Simulation summary

AcScTeO$_6$ (space group P312, trigonal); DFT (PBEsol) (remark: without LO-TO splitting); ω$_{max}$(Γ) 674 1/cm